DFT results

compound; symmetry; system; theory; remark; result
BaCoSO; #11; Sr_Ba defect, 1 in 8; PBEsol+DMFT; -; "long-time d-shell moment in the paramagnet (maximum over sites) 2.815 Bohr magnetons; largest instantaneous d-electron local moment 2.853 Bohr magnetons"
ZrPd2Cu; #59; (100) facet, 9.1 Å film; PBEsol; -; DOS within ~0.2 eV of EF 0.554 states/eV per atom
Sc4SbS2; #11; Cl_S defect, 1 in 8; PET-MAD-S 1.6 (machine-learned potential); -; ΔE_sub 1.63 eV
Mn2AlGaGe2; #74; -; PET-OMat-S (machine-learned potential); -; bulk modulus B0 114 GPa
ZrRuRh2; P4/mmm; -; r2SCAN; -; DOS within ~0.4 eV of EF 0.937 states/eV per atom
In5N2As2Sb; #8; V_In[0] defect (site 1 of 5), 30-atom cell; HSE12s; -; DOS within ~0.4 eV of EF 0.231 states/eV per atom
Cs2MgMnF6; #123; -; PBEsol; -; net spin moment 0.50 μB per atom
ZrWMo2S8; P-6m2; neutral Mo vacancy, 36-atom cell, from the pure elements; OFR2; doubtful: it includes the strain energy of another functional's geometry; energy of formation 5.90 eV
Hf2ZrSeTe5; #156; Ta_Hf defect (next to 6 Te), 1 in 8; HISS; -; DOS within ~0.4 eV of EF 0.182 states/eV per atom
RuSeTe; P21/c; -; HSE06; -; electron band mass 0.56 m0
HfTa; #221; -; optB88-vdW; -; atomic volume 19.8 Å³/atom
CrNi5; #123; -; HSE12; -; calculated band-gap energy 0.00 eV
Ag2In2STeSe2; C2; -; HSE06; -; calculated band-gap energy 1.05 eV
V2TaNbO8; #71; -; PBEsol; -; "aggregate compressional wave velocity VP 7.438 km s⁻¹; transverse elastic wave velocity in the polycrystal 3.891 km s⁻¹; θD from the mean sound velocity 586.1 K"
Co3NiCu2; P-6m2; (11-20) surface, 3.7 Å film; HSE06; doubtful: the run may have ended in a false, metastable or unconverged electronic or spin state; E_vac − EF 4.13 eV
Cu3SbSe4; #121; -; HSE06; -; DOS within ~0.4 eV of EF 0.046 states/eV per atom
IrGa2; P-62m; neutral Ga vacancy (12-fold site), 27-atom cell, Ga-rich; r2SCAN; -; energy of formation 1.14 eV
Y2Cr2CSi2; #12; Ge_Si defect, 1 in 8; BEEF-vdW; doubtful: it includes the strain energy of another functional's geometry; ΔE_sub 0.20 eV
TiRe2S3Se3; Cm; -; r²SCAN+D3(BJ); -; atomic volume 19.2 Å³/atom
Zr3NbC4; Cmmm; Hf substituting for Zr (site 1 of 2), 1 in 12; r2SCAN; -; ΔE_sub -0.08 eV
Sc3NO3; P21/m; -; HSE06; -; "calculated largest Eg near the Fermi energy 2.450 eV; calculated occupied-unoccupied gap 2.450 eV"
CaTi2O4; Cmcm; Hf substituting for Ca, 1 in 6; PBEsol; -; DOS within ~0.4 eV of EF 0.462 states/eV per atom
La4Pt3Ni; #25; V_La[0] defect (next to 1 Ni and 6 Pt), 32-atom cell, from the pure elements; r2SCAN; doubtful; energy of formation 3.05 eV
FeCo2Pt5Ni2; P2/m; (110) surface, 9.2 Å film; PBEsol; -; "DOS within ~0.2 eV of EF 1.212 states/eV per atom; spin polarisation of the electronic states near the Fermi level -54.35 %; largest single-site spin moment (m_max) 3.118 Bohr magnetons"